Calculated properties

ZnNaSb, (100)-oriented film, approximately 9 Å thick, with Hg on the outermost Zn sites; HSEsol; E<sub>vac</sub> − E<sub>CBM</sub>: 3.47 eV
trigonal ZnCdS<sub>2</sub> [P3m1, No. 156], (11-20) surface, t<sub>film</sub> = 7.9 Å; HSE06@PBE; E<sub>vac</sub> − E<sub>CBM</sub>: 3.66 eV
GaIn<sub>5</sub>Se<sub>6</sub>, 2D sheet; PBEsol; E<sub>vac</sub> − E<sub>CBM</sub>: 4.05 eV
trigonal Al<sub>2</sub>GaPAs<sub>2</sub> [P3m1, No. 156], (11-20) surface, t<sub>film</sub> = 7.9 Å; PBE+D3(BJ); E<sub>vac</sub> − E<sub>CBM</sub>: 4.21 eV
Ga<sub>4</sub>SeS<sub>3</sub>, 2D sheet; PBE+D4 (remark: doubtful); E<sub>vac</sub> − E<sub>CBM</sub>: 3.89 eV
TlF-I [P4/nmm], sheet, 4 layers; PBE; E<sub>vac</sub> − E<sub>CBM</sub>: 2.41 eV
monoclinic Sn<sub>2</sub>STe [Cm, No. 8], (0 1 0) surface, t<sub>film</sub> = 6.4 Å; PBEsol; E<sub>vac</sub> − E<sub>CBM</sub>: 4.16 eV
trigonal AlGa<sub>2</sub>PAs<sub>2</sub> [P3m1, No. 156], (11-20) surface, t<sub>film</sub> = 8.0 Å; r2SCAN; E<sub>vac</sub> − E<sub>CBM</sub>: 4.03 eV